HSE06 hybrid DFT predicts that Ga on Al's site next to a vacancy of N in wurtzite AlN (P63mc) (charge +2, spin 1/2, about Cs symmetry, nucleus: Al with 4 N at 1.87 to 1.92 Å, 6.35 Å from the atom with the most spin, mean of 2 alike) (remark: rough, as it's sensitive to the k-mesh; the isotropic part lacks core polarization) has an isotropic ²⁷Al hyperfine coupling a of 8.64 MHz and an axial ²⁷Al hyperfine coupling b (A∥ = a + 2b) of 0.46 MHz. HSE06 hybrid DFT predicts that the Au interstitial in alpha-Al$_2$O$_3$ (R$\bar{3}$c, No. 167) (charge 0, spin 1/2, about C1 symmetry, nucleus: Al with 5 O at 1.79 to 1.95 Å, 2.28 Å from the atom with the most spin) (remark: this charge is never the stable one; the isotropic part lacks core polarization) has an isotropic ²⁷Al hyperfine coupling a of 137 MHz and an axial ²⁷Al hyperfine coupling b (A∥ = a + 2b) of 8.37 MHz.